| compound | method | shortest distance to an Ir atom at the transition state of the lowest-barrier hop [angstrom] | vertical distance above the clean surface's outermost atom at the saddle of the minimum-barrier hop [angstrom] | Bader charge in the transition state (TS) of the easiest hop [e] | abs(μ_spin) on the adatom (Hirshfeld, easiest-hop saddle) [Bohr magnetons] |
|---|---|---|---|---|---|
| gold adatom on iridium (100) | r2SCAN+rVV10 | 2.58 | 2.17 | -0.09 | 0.00 |